Computed values

Task: estimate the r²SCAN+rVV10 result for the band of the antisymmetric N-H stretch of NH2 bonded to Si (one mode per cell) at the reacting site before the step N-H* + N-HfCl3* → (N)2HfCl2* + HCl (earlier: HfCl4 binds at N-H and loses Cl as HCl) on β-phase Si3N4 (0001) surface with areal densities of 6.0 NH2/nm² and 6.0 NH/nm² (1.5 nm² cell) (remark: not checked against measurements).
Answer: absolute IR intensity A per cell (E-field perpendicular to the surface) 1.5 km/mol

Q: What does DFT-PBEsol give for the band of the Ga-N stretch of N bonded to two C and Ga (mixed with the motion of the slab's own bonds; skeletal bend at N bonded to two C and Ga; the lower in wavenumber of 2 such; one mode per cell) at the reacting site after the step SiMe3(NMe2) → SiMe3* + NMe2* on clean GaAs(110) slab (1.4 nm² cell) (remark: not checked against measurements; the product may have lower forms)?
A: The absolute IR intensity A per cell (E-field perpendicular to the surface) is 0.8 km/mol.

Q: What does r²SCAN+rVV10 give for the band of the rock of SiH2 bonded to two O (mixed with the skeletal bend at SiH2 bonded to two O; one mode per cell) at the reacting site after the step O-SiH2(NEt2)* + H2O → O-SiH2(OH)* + HNEt2 (earlier: SiH2(NEt2)2 binds at O-H and loses NEt2 as HNEt2) on a-InGaZnO4 terminated by OH at an areal density of 6.9 nm⁻² (1.2 nm² cell) (remark: not checked against measurements; one small patch, and a learned potential made the glass; the product may have lower forms)?
A: The absolute IR intensity A per cell (E-field perpendicular to the surface) is 54 km/mol.

Task: estimate the rev-vdW-DF2 result for the band of the Si-O stretch of OH bonded to Si (mixed with the bend of OH bonded to Si; motion of the slab's own bonds; 5 modes per cell) at the reacting site before the step Zn-O-H* + HfCl4 → Zn-O-HfCl3* + HCl (earlier: ZnMe2 binds at O-H and loses Me as CH4, then H2O replaces the grafted group's Me with OH, releasing CH4) on α-cristobalite SiO2(101) surface with 4.9 single silanol groups per nm² (1.6 nm² cell) (remark: not checked against measurements).
Answer: absolute IR intensity A per cell (E-field perpendicular to the surface) 340 km/mol

Task: estimate the DFT-PBEsol result for the band of the O-H stretch of weakly hydrogen-bonded OH bonded to Al (one mode per cell) at the reacting site after the step O-H* + HfCl4 → O-HfCl3* + HCl on a-Al2O3 terminated by OH at an areal density of 7.2 nm⁻² (1.1 nm² cell) (remark: not checked against measurements; one small patch, and a learned potential made the glass; other bonds also changed, which the equation doesn't show; the product may have lower forms).
Answer: absolute IR intensity A per cell (E-field perpendicular to the surface) 0.2 km/mol

Q: What does r²SCAN+rVV10 give for the band of the Hf-Cl stretch of Cl bonded to Hf (one mode per cell) at the reacting site after the step HfCl4 → HfCl3* + Cl* on bare Ru(0001) surface (1.0 nm² cell) (remark: not checked against measurements; the product may have lower forms)?
A: The absolute IR intensity A per cell (E-field perpendicular to the surface) is 21 km/mol.

Task: estimate the r²SCAN+rVV10 result for the band of the umbrella of CH3 bonded to C (6 modes per cell) at the reacting site after the step Si-H* + Mo(NtBu)2(NMe2)2 → Si-Mo(NtBu)2(NMe2)* + HNMe2 on Si(100)-(2×1) with the dangling bond of each dimer atom saturated by H (1.2 nm² cell) (remark: not checked against measurements; the product may have lower forms).
Answer: absolute IR intensity A per cell (E-field perpendicular to the surface) 9.3 km/mol

Task: estimate the r²SCAN+rVV10 result for the band of the skeletal bend at Si bonded to three C and O (mixed with the antisymmetric Ga-O stretch of O bonded to two Ga and Si; skeletal bend at N bonded to two C and two Ga; one mode per cell) at the reacting site after the step SiMe3(NMe2) → SiMe3* + NMe2* on bare β-Ga2O3(010) (1.4 nm² cell) (remark: not checked against measurements; the product may have lower forms).
Answer: absolute IR intensity A per cell (E-field perpendicular to the surface) 0.0 km/mol

Q: What does rev-vdW-DF2 give for the band of the O-H stretch of weakly hydrogen-bonded OH bonded to three Zn (one mode per cell) at the reacting site after the step O-H* + MoO2Cl2 → O-MoO2Cl* + HCl on hydroxylated wurtzite ZnO(0001), with 5.6 bridging OH per nm² (1.1 nm² cell) (remark: not checked against measurements; the slab has an unscreened polarization field; the product may have lower forms)?
A: The absolute IR intensity A per cell (E-field perpendicular to the surface) is 9.3 km/mol.

Q: What does DFT-PBEsol give for the band of the antisymmetric Mo-O stretch of O bonded to Mo (one mode per cell) at the reacting site after the step N-H* + MoO2Cl2 → N-MoO2Cl* + HCl on TiN(111), with a full layer of NH in the places of the next N (0.9 nm² cell) (remark: not checked against measurements; an idealized termination; the product may have lower forms)?
A: The absolute IR intensity A per cell (E-field perpendicular to the surface) is 0.0 km/mol.

Task: estimate the rev-vdW-DF2 result for the band of the symmetric W-C stretch of C bonded to O and three W (one mode per cell) at the reacting site after the step Mo(CO)6 → Mo(CO)5* + CO* on bare W(110) surface (1.1 nm² cell) (remark: not checked against measurements; the product may have lower forms).
Answer: absolute IR intensity A per cell (E-field perpendicular to the surface) 0.1 km/mol

Task: estimate the rev-vdW-DF2 result for the band of the Rh-C stretch of CH3 bonded to Al and Rh (one mode per cell) at the reacting site after the step AlMe3 → AlMe2* + Me* on bare Rh(111) (1.0 nm² cell) (remark: not checked against measurements; the product may have lower forms).
Answer: absolute IR intensity A per cell (E-field perpendicular to the surface) 1.3 km/mol

Q: What does r²SCAN+rVV10 give for the band of the bend of SiH bonded to three Ir (the higher in wavenumber of 2 such; one mode per cell) at the reacting site after the step SiH2Cl* → SiH2* + Cl* (earlier: SiH2Cl2 dissociates at its bond to Cl) on bare Ir(111) surface (1.0 nm² cell) (remark: not checked against measurements; one H had left the Si atom beforehand, which the equation doesn't show; the product may have lower forms)?
A: The absolute IR intensity A per cell (E-field perpendicular to the surface) is 2.2 km/mol.

Q: What does DFT-PBEsol give for the band of the C-C stretch of CH bonded to two C, Mo and Pt (mixed with the bend of CH bonded to two C and three Mo; the higher in wavenumber of 2 such; one mode per cell) at the reacting site after the step Pt(MeCp)Me3 → Pt(MeCp)Me2* + Me* on bare Mo(110) surface (1.1 nm² cell) (remark: not checked against measurements; other bonds also changed, which the equation doesn't show; the product may have lower forms)?
A: The absolute IR intensity A per cell (E-field perpendicular to the surface) is 0.2 km/mol.

Q: What does DFT-PBEsol give for the band of the bend of OH bonded to two La (mixed with the bend of OH bonded to three La; one mode per cell) at the reacting site after the step O-H* + HfCl4 → O-HfCl3* + HCl on hydroxylated hexagonal La2O3(0001) at a coverage of 10.0 OH per nm² (1.2 nm² cell) (remark: not checked against measurements; one of several forms of this termination; the product may have lower forms; less sure, as it couples to atoms that were held)?
A: The absolute IR intensity A per cell (E-field perpendicular to the surface) is 5.0 km/mol.